DFT results

At the DFT-LDA level, a boron substitutional on carbon in MgZrInC [P-6m2, #187] (substitution level 1/8) (remark: doubtful: the cell isn't fully relaxed) shows a density of electronic states g(E) within roughly 0.4 eV on either side of the Fermi level of 0.322 states/eV per atom.